Simulation summary

According to HSE06, interstitial O near the interface of Al2O3 on cation-terminated In0.5Ga0.5As(001) (5.8 Å into the amorphous Al2O3 from interface 1, the upper cation-terminated (001) face of In0.5Ga0.5As against Al2O3, bonded to 2 Al + 1 O at charge 0, bonded to 3 Al at charge -2) (remark: one site in one model; shallow levels aren't counted; includes a wider rearrangement of the stack) has a stable charge across the gap of In0.5Ga0.5As of -2 e.